SnMgRbCs (Amm2) | DFT-r2SCAN | hole effective mass along b 1.2 mₑ | a-axis hole mass mh,a 3.0 mₑ | c-axis hole effective mass 5.0 mₑ